Computed values

crystal	space group	system	theory	formation energy [eV per atom]	experimental value
Ni$_2$La$_5$As	C2/c	-	DFT-r2SCAN	-0.58	-
Rh$_2$TeO$_6$	P$\bar{3}$1m	-	r2SCAN+rVV10	-0.97	-
orthorhombic LISe	-	-	DFT-HSE06	-1.01	-
Sc$_2$BiSe$_5$	C2/m	-	r2SCAN+rVV10	-1.31	-
Hf$_5$B$_2$	I4/mmm	-	DFT-r2SCAN	-0.28	-
CrCs$_8$As$_{14}$O$_4$	C2	-	r2SCAN+rVV10	-0.89	-
SrAu4S3	Ibam	-	DFT-r2SCAN	-0.63	-
Mo7Si3	P42/mmc	-	DFT-r2SCAN	-0.26	-
MnP-type iridium monosilicide	-	-	DFT-r2SCAN	-0.73	formation enthalpy -128 kJ/mol (298 K)
Nb$_2$RuO$_7$	P2$_1$2$_1$2	-	r2SCAN+rVV10	-2.39	-
BiAuW$_5$	Pm	-	DFT-r2SCAN	0.05	-
Au$_4$Cu$_2$La	P2$_1$/c	-	DFT-r2SCAN	-0.44	-
Au$_3$RhSb$_2$	Pbam	-	r2SCAN+rVV10	-0.01	-
CuSe (cupric selenide)	Pmmn	no spin	r2SCAN+rVV10	-0.12	CuSe (P63/mmc): formation enthalpy -39.5 kJ/mol, or -0.205 eV/atom (298 K)
MoGd$_2$O$_5$	P6$_3$/mmc	-	DFT-r2SCAN	-2.92	-
Zr$_5$CaC$_3$	P$\bar{1}$	-	DFT-r2SCAN	-0.68	-